Compound & Symmetry & Method & Plasma frequency [eV] & Rms Fermi velocity [×10⁵ m/s] & Resistivity times mean free path [×10⁻¹⁶ Ω m²] & Lowest plasma frequency [eV] & Highest plasma frequency [eV] & Resistivity times mean free path along best axis [×10⁻¹⁶ Ω m²] \\
\hline
Al4ZnCo5 & P4/mmm, no. 123 & r2SCAN & 3.23 & 4.15 & 21.2 & 2.64 & 3.49 & 18.2 \\